First-principles data

A surface O atom (bonded to Si, and to W of the adsorbate; 0.1 Å above the adsorbate-free surface's top heavy atom) beside the adsorbed product of the step O-WF5* + H2O → O-WF4(OH)* + HF (earlier: WF6 binds at O-H and loses F as HF) on (101) surface of α-cristobalite SiO₂ with a single-silanol density of 4.9 nm⁻² (adsorption density 0.61 nm⁻²) was studied in r2SCAN on r2SCAN+rVV10 geometries (remark: the product may have lower forms), where its ground-state partial charge on O from Bader analysis equals -1.32 e and its final-state partial charge on O from Bader analysis, including the charge of the core hole equals -0.80 e.